Ag on Zn's site next to Al on Zn's site in wurtzite ZnO in P63mc (charge +1, C1 symmetry, local vibrational mode: the 6th highest of 8, in a phonon gap) was studied in r²SCAN, where its tilt of the defect Al atom's oscillation direction away from the c-axis equals 81 °.
Within HISS, C replacing O in magnesium oxide in Fm-3m (spin state with total moment 3 μB for defect charge +1 and 2 μB for defect charge 0) (remark: such values missed their lab check) is found to have an emission FWHM at 0 K for hole capture in charge state 0 of 0.69 eV.
Within LC-ωPBE-D3(BJ)/SMD//B3LYP-D4, H2O2-mediated Hf–O bond scission in the HfO2 model cluster Hf(OH)2F-OHf(OH)3 in water without cleavage of the etchant's O–O bond (3 additional explicit water molecules, 1 M etchant, pathway in which the metal first binds the incoming group) (remark: this method missed its lab check; the change with temperature is unreliable; the metal has fewer neighbors than in many solids, so may react far more easily than its film; the metal may hold too few waters; ωB97M-V's barriers on metals are below measured ones; forms with a further bridge, which can be much lower, were left out) is found to have a log10 k (Eyring, per bond, k in s⁻¹, 80 °C, 1 M etchant) of 3.1.
An O atom (neighbours Ga at 1.84 Å (which has 4 O), Zn at 1.96 Å (3 O), Zn at 2.09 Å (5 O), Zn at 2.23 Å (4 O); 2.83 Å from the defect) at an O vacancy holding one H (charge +1; as H on metal; the missing O was bonded to 1 Ga and 3 Zn; nearest metals Ga at 1.8 Å, Zn at 2.0 Å, Zn at 2.3 Å, Zn at 2.8 Å and Ga at 3.4 Å) in amorphous indium gallium zinc oxide with an atomic ratio of In:Ga:Zn = 1:3:6 was studied in LAK ΔSCF on r²SCAN geometries (remark: not checked against measurements; a learned potential made the glass; without the cell's charged background, about 0.2 eV higher per unit of positive charge), where its O 1s core-level binding energy shift relative to the O average in the defect-free film equals 0.00 eV.
Within rev-vdW-DF2, an ordered monolayer of the thiol C12H26S (R-SH → RS* + ½ H2, R = dodecyl) on bare Al(111) (3.63 molecules per nm², 1 per cell) (remark: this kind of calculation missed its lab check; such changes were mostly too negative; a thicker slab binds a little more weakly) is found to have an overlayer-induced change in work function ΔW of -0.85 eV.
Be replacing Al paired with C replacing N in 2H-aluminum nitride (charge +1, spin 1/2, about Cs symmetry, nucleus: Al with 3 N at 1.85 to 1.91 Å and 1 C at 2.23 Å, 2.23 Å from the atom with the most spin, mean of 2 alike) was studied in r²SCAN on HSE06 geometries (remark: this charge is never the stable one; the isotropic part lacks core polarization), where its ²⁷Al isotropic hyperfine coupling constant equals 57.5 MHz and its ²⁷Al dipolar hyperfine coupling b (A∥ = a_iso + 2b) equals 9.81 MHz.
Nb_5 cluster adsorbed on bare tetragonal W2N(001) adopting the β-Mo2N structure (most stable configuration found, no reaction with the surface) was studied in RPBE (remark: the same calculation in r2SCAN+rVV10 missed its lab check; rests on an intact structure that is metastable against reacting with the surface; the surface is metastable, as it has a lower form), where its cluster binding energy per atom vs. separated adatoms on the surface (positive = bound) equals 0.70 eV, its energy cost of splitting off one atom as an isolated adatom equals 0.63 eV, its formation energy per metal atom (reference: bulk metal) equals 0.64 eV, its E_bind per atom, free-atom reference (positive = stable) equals 5.74 eV and its energy to split into supported clusters of 3 and 2 atoms equals 1.70 eV.
Within r²SCAN+rVV10//rev-vdW-DF2, the reaction Nb(CH3)3Cl2* → Nb(CH2)(CH3)2Cl2* + H* on Si-terminated NbSi2(10-12) precovered with 7.8 Cl per nm² (1.53 nm² cell) (remark: the same calculation in rev-vdW-DF2 missed its lab check on clean surfaces' barriers; the surface itself rearranges; an adsorbed state may be short-lived; the layer has a lower arrangement that the search missed; the layer rearranges into a higher form than its reference, and a lower one may exist) is found to have an energy barrier for the surface reaction from the adsorbed initial state of 1.87 eV.
In on Al's site in luzonite Ga3AlAs4 in P-43m (an ordered alloy, with the pure elements as reservoirs) was studied in HSE06 (remark: not checked against measurements), where its defect formation energy E^f for a mid-gap Fermi level equals 0.73 eV, its most stable charge state with the Fermi level at midgap equals 0.00 e and its ΔEf(q = 0) with the Fermi energy at the VBM equals 0.73 eV.
Within r²SCAN+rVV10, a Si atom (in Cl3Si; bonded to 3 Cl, and to As of the surface) of reacted SiCl4 (split into Cl3Si (on As) and Cl (on Ga)) on clean In0.5Ga0.5As(110) surface (adsorbed at a surface density of 0.69 × 10¹⁴ per cm²) (remark: the alloy is an ordered stand-in; other products may be lower) is found to have a length of the shortest silicon–chlorine bond of 2.03 Å, a length of the longest silicon–chlorine bond of 2.08 Å, an adsorbate–surface Si–As bond length of 2.31 Å and a vertical distance above the highest heavy atom of the adsorbate-free surface of 1.3 Å.
As replacing Si paired with C replacing O in low quartz (silica) (ground-state configuration in each charge state) was studied in HSE06 (remark: not checked against measurements), where its charge-state transition level (0/-1) referenced to the VBM equals 5.20 eV, its ∂(ε(0/-1) − E_VBM)/∂P equals 48 meV/GPa and its pressure coefficient of EC − ε(0/-1) equals 57 meV/GPa.
Within r²SCAN+rVV10, a (001)-oriented polar orthorhombic Hf0.5Zr0.5O2 film (space group Pca2_1) between two short-circuited RuAl(110) electrodes (8 cation planes thick, ordered alloy, CsCl-type RuAl strained to fit the film, abrupt single-domain model, polarization counted from cubic fluorite, with 1/2 N added for each outermost cation at its top interface, polarized toward the top interface, at the interface that the polarization points away from) (remark: not checked against measurements) is found to have a number of contacts per unit area between film Zr and electrode Ru atoms of 6.3 per nm², a d_min(Zr_film–Ru_electrode) of 2.70 Å, a mean contact distance between the film's zirconium and the electrode's ruthenium atoms of 3.24 Å, a number of contacts per unit area between film Hf and electrode Ru atoms of 6.3 per nm², a d_min(Hf_film–Ru_electrode) of 2.75 Å and a mean contact distance between the film's hafnium and the electrode's ruthenium atoms of 3.30 Å.